crystal; space group; system; method; near-Fermi-level density of states (DOS, window half-width ≈ 0.2 eV) [states/eV per atom]
HfS₄Sn; #115; pressure: 6 GPa; r2SCAN+rVV10; 0.059